## KBrF₂ (P6₃/mmc)
LDA results
lowest zone-centre optic mode frequency (negative when imaginary): -27.48 cm-1
⟨ε_∞⟩: 2.363
zero-frequency electronic refractive index (directional average): 1.537
linear birefringence (e-ray index minus o-ray index): 0.212

## Ti-Pd-Au compound Ti₆PdAu (Pm-3)
r²SCAN results
incompressibility: 148 GPa

## V-Pd compound V₃Pd₂ (I4/mmm)
RPA@r2SCAN results
formation energy from the elements: -0.23 eV per atom

## Pd-Mg-Cd compound Pd₉Mg₂Cd (P-3m1)
PBEsol results
formation energy from the elements: -0.38 eV per atom

## ordered Ba₃Sn₀.₅Ge₀.₅O (Fm-3m)
MACE-MPA-0 (machine-learned potential) results
modulus of rigidity (Hill average): 23.36 GPa
polycrystalline Young's modulus (Hill): 59.01 GPa
maximum zone-centre vibrational frequency of the computational cell: 272.5 cm-1
Voigt-Reuss-Hill Poisson ratio ν_VRH: 0.263
polycrystalline P-wave velocity: 3.676 km/s
transverse wave speed c_T in a polycrystalline solid: 2.084 km/s

## InAl2NAs2 (Imm2)
PBEsol results
density of electronic states g(E) within roughly 0.2 eV on either side of the Fermi level: 0.015 states/eV per atom
modulus of rigidity (Hill average): 42.85 GPa
polycrystalline Young's modulus (Hill): 110.4 GPa
Voigt-Reuss-Hill Poisson ratio ν_VRH: 0.288
polycrystalline P-wave velocity: 5.533 km/s
transverse wave speed c_T in a polycrystalline solid: 3.019 km/s

## Sn₃Si₂C (Cm)
r²SCAN results
density of electronic states g(E) within roughly 0.4 eV on either side of the Fermi level: 0.085 states/eV per atom
maximum zone-centre vibrational frequency of the computational cell: 781.3 cm-1

## barium lanthanum tantalum oxide Ba₂LaTaO₆ (R-3)
GW (G0W0@HSE06) results
calculated bandgap: 5.61 eV

## Hf-Ta-V compound HfTaV (Imma)
HSE06 results
formation energy from the elements: 0.11 eV per atom

## Ti-Cu-Ga compound TiCu₂Ga (P4/mmm)
r²SCAN results
density of electronic states g(E) within roughly 0.2 eV on either side of the Fermi level: 0.923 states/eV per atom
mean Fermi speed: 3.395 10⁵ m/s
directionally averaged bare plasma frequency: 5.110 eV
Drude plasma frequency for light polarized in the basal plane: 4.361 eV
c-axis Drude plasma frequency: 6.348 eV
direction-averaged ρλ: 7.519 10⁻¹⁶ Ω m²

## W-Ni compound WNi₂ (P6/mmm)
LDA results
atomic volume: 11.7 Å3/atom

## 2H-WSe₂ (P6₃/mmc), -1.5% uniaxial strain along [11-20]
GFN1-xTB (tight binding) results
strain energy E_s: 2.462 meV per atom
uniaxial tensile stress (negative in compression): -2.856 GPa